{"compound": "CoPt5Cu6", "space_group": "P-62m", "method": "HSE06", "remark": "doubtful", "energy of mixing from CoCu and PtCu in the P63/mmc structure [meV/atom]": -16.64}